Task: estimate the DFT-r2SCAN result for ordered CuAl0.5Ga0.5Se2 (I-4, no. 82).
Answer: CuAlSe2–CuGaSe2 mixing energy (I-42d endmembers as reference) 1.247 meV per atom